Calculated properties

* KCuHfS3 [#63]: r2SCAN rms displacement along one axis at 0 K (K) 0.066 Å, rms displacement along one axis at 0 K (Cu) 0.050 Å, rms displacement along one axis at 0 K (Hf) 0.034 Å, rms displacement along one axis at 0 K (S) 0.050 Å
* Sr2Bi2O2Se3 [#12]: r2SCAN (remark: without LO-TO splitting) top optical phonon 555 cm-1
* Ba4Bi2O [#139]: r2SCAN+rVV10 bulk modulus 37 GPa
* AgBiS2 [R-3m]: r2SCAN with spin–orbit coupling (remark: The undoped crystal's own electrons and holes change the coefficient by 10 μV/K or more up to 10¹⁹ per cm³ at 600 K and up to 10²⁰ at 900 K, and the second set's often at heavier doping and lower temperature too. Those values hang on the gap, and on giving electrons and holes the same relaxation time. r2SCAN usually makes a gap too narrow. HSE06 gives these bands a gap of 0.67 eV) undoped conductivity over relaxation time (300 K) 0.0025 ×10¹⁸ per Ω m s, undoped conductivity over relaxation time (600 K) 0.31 ×10¹⁸ per Ω m s, undoped conductivity over relaxation time (900 K) 2.0 ×10¹⁸ per Ω m s
* Sr3GaN3 [#176], p-type transport: HSE06 with spin–orbit coupling Seebeck coefficient at 900 K (doping 1e+18 per cm³) 802 μV/K, Seebeck coefficient at 900 K (doping 1e+19 per cm³) 609 μV/K, Seebeck coefficient at 900 K (doping 1e+20 per cm³) 411 μV/K, Seebeck coefficient at 900 K (doping 1e+21 per cm³) 216 μV/K
* stannite Ag2CdSnSe4, p-type transport: HSE06 with spin–orbit coupling highest power factor over relaxation time (300 K) 9.7 ×10¹⁰ W/(m K² s), highest power factor over relaxation time (600 K) 35 ×10¹⁰ W/(m K² s), highest power factor over relaxation time (900 K) 60 ×10¹⁰ W/(m K² s)
* SrZnNiF6 [#163], at T = 300 K: r2SCAN+U lattice thermal conductivity within one 100 nm grain (a) 2.9 W/(m K), lattice thermal conductivity within one 100 nm grain (b) 2.9 W/(m K), lattice thermal conductivity within one 100 nm grain (c) 2.4 W/(m K)
* Y2SnSe4 [#12]: r2SCAN+rVV10 highest phonon frequency 239 cm-1, highest longitudinal phonon frequency at gamma 239 cm-1, mean phonon frequency 123 cm-1, Debye temperature of the mean phonon frequency 235 K, widest phonon gap 0 cm-1, zero point energy 22.8 meV/atom
* ZrGeO4 [I41/a]: r2SCAN band gap's slope at 300 K -0.73 meV/K, band gap's zero point shift -579 meV, band gap's shift at 300 K -687 meV, band gap's change from 0 to 300 K -108 meV, mean electronic permittivity 4.50
* SrGaSbO [#186], at T = 600 K: r2SCAN lattice thermal conductivity 3.1 W/(m K), isotopically pure lattice thermal conductivity 3.2 W/(m K), lattice thermal conductivity in 100 nm grains 2.3 W/(m K), lattice thermal diffusivity 1.9 mm²/s, isochoric heat capacity 1.70 MJ/(m³ K), heat capacity weighted anharmonic linewidth percent of frequency 3.5
* ordered In0.5Ga0.5AlO3 [#15], at T = 600 K: r2SCAN median free path (heat carriers) 17 nm, median speed (heat carriers) 3.4 km/s, median lifetime (heat carriers) 4.6 ps
* AlGeO3 [#162], at T = 600 K: r2SCAN lattice thermal conductivity (a) 20 W/(m K), lattice thermal conductivity (b) 20 W/(m K), lattice thermal conductivity (c) 13 W/(m K)